r2SCAN (VASP, on a learned potential's structure, mesh ang: 32) predicts that the Cu Σ27(115) GB with S segregated to both interstitial position 1 and the large-volume substitutional site in the 2× supercell has a segregation energy per defect of -0.9 eV.
r2SCAN (our DFT code, on a learned potential's structure, mesh ang: 32) predicts that the Ru (10-13) GB + O interstitial (site #1) has a segregation energy per defect of -0.81 eV.
r²SCAN predicts that a Σ7(123) grain boundary in Mo with S at interstitial site 1 has a segregation energy per defect of -2.78 eV, an interfacial energy of the grain boundary of -0.37 J m-2, a GB expansion e<sub>GB</sub> of 0.745 angstrom and an area-specific resistance of 1.012 fΩ m².
r²SCAN predicts that the Ru (11-24) grain boundary (structure 2) with C at interstitial site 3 has a segregation energy per defect of -1.27 eV, an interfacial energy of the grain boundary of 1.45 J m-2, a GB expansion e<sub>GB</sub> of 0.402 angstrom and an area-specific resistance of 0.738 fΩ m².